First-principles data

compound & symmetry & case & functional & result \\
\hline
Zr2InS4 & P2/m, no. 10 & - & r²SCAN & heat of formation -1.54 eV per atom \\
KAlF2Cl2 & P4/mmm, no. 123 & - & PBEsol & volume 18.1 Å³ per atom \\
SrPdF6 & R-3m & - & PBEsol & heat of formation -2.34 eV per atom \\
V4Nb & R-3m, no. 166 & at 12 GPa & BEEF-vdW & density of states within about 0.2 eV of the Fermi energy 1.646 states/eV per atom \\